Simulation summary

- lead titanium tin oxide Pb3Ti2SnO9 (Cm): MACE-MPA-0 (machine-learned potential) G_VRH 38.48 GPa, E_Hill 98.69 GPa, Poisson's ratio (Hill) 0.282, isotropic aggregate V_P 4.153 km/s, shear sound speed (polycrystalline) 2.287 km/s, Debye temperature from elastic constants 309.5 K
- InBPSb (R3m), in the InBPAs lattice: PET-OMat-S+D3(BJ) (machine-learned potential) G_VRH 40.62 GPa, E_Hill 109.3 GPa, C11 181.9 GPa, C12 73.49 GPa, C13 79.92 GPa, C33 242.1 GPa
- alpha-NaCoO2: MACE-MPA-0 (machine-learned potential) G_VRH 54.81 GPa, E_Hill 135.6 GPa, C11 182.3 GPa, C12 57.84 GPa, C13 44.63 GPa, C33 127.6 GPa
- manganese nickel fluoride MnNiF4 (Cmmm): PET-OMat-S (machine-learned potential) G_VRH 35.39 GPa, E_Hill 94.34 GPa
- Ag-Mo compound AgMo7 (Im-3m): EAM (force field) G_VRH 108.2 GPa, E_Hill 278.3 GPa, C11 365.3 GPa, C12 141.9 GPa, C44 106.0 GPa, Poisson's ratio (Hill) 0.286
- β-Cu2HgI4 (I-42m): PET-OMAD-S (machine-learned potential) G_VRH 8.34 GPa, E_Hill 21.70 GPa, C11 26.77 GPa, C12 18.24 GPa, C13 13.51 GPa, C33 22.29 GPa
- Mg3ZnSSe3 (R3m): PBE G_VRH 18.89 GPa, E_Hill 50.34 GPa, C11 80.68 GPa, C12 38.18 GPa, C13 31.62 GPa
- wurtzite MgS (P63mc): PBE G_VRH 19.56 GPa, E_Hill 52.55 GPa, C11 84.69 GPa, C12 46.46 GPa, C13 39.90 GPa
- ordered Cd0.25Zn0.75Te (P-43m): Stillinger-Weber (force field) G_VRH 21.64 GPa, E_Hill 57.20 GPa, C11 76.50 GPa, C12 42.07 GPa, C44 25.21 GPa
- Pd6Ge2Si (P-6): PET-OMat-S (machine-learned potential) G_VRH 30.92 GPa, E_Hill 86.62 GPa, C11 178.9 GPa, C12 121.5 GPa, C13 139.6 GPa, C33 149.1 GPa
- NaCl-type AlAs: GFN1-xTB (tight binding) G_VRH 34.93 GPa, E_Hill 92.84 GPa, C11 201.6 GPa, C12 34.82 GPa, C44 17.72 GPa; vs experiment: AlAs (F-43m): shear modulus 44 GPa, Young's modulus 116 GPa
- cobalt zinc oxide CoZnO2 (P-4m2): MACE-MPA-0 (machine-learned potential) G_VRH 46.87 GPa, E_Hill 126.1 GPa
- Al4PAs2Sb (Aem2): GFN1-xTB (tight binding) G_VRH 26.88 GPa, E_Hill 71.51 GPa, highest Gamma-point phonon wavenumber of the calculated cell 407.4 1/cm, energy relative to the ordered Pmm2 structure -0.388 meV per atom
- In4Ga3P5As2 (R3m): PET-OMAD-S (machine-learned potential) G_VRH 33.60 GPa, E_Hill 86.02 GPa, C11 115.5 GPa, C12 41.80 GPa, C13 35.89 GPa, C33 128.4 GPa
- lead iron tin oxide PbFe2SnO6 (P4/mmm): PET-OMat-S (machine-learned potential) G_VRH 55.58 GPa, E_Hill 147.4 GPa, C11 177.9 GPa, C12 123.4 GPa, C13 114.0 GPa, C33 218.2 GPa
- ordered GaAs0.25Sb0.75 (P-43m): PET-MAD-S 1.6 (machine-learned potential) G_VRH 31.70 GPa, E_Hill 79.13 GPa, C11 81.04 GPa, C12 37.97 GPa, C44 41.09 GPa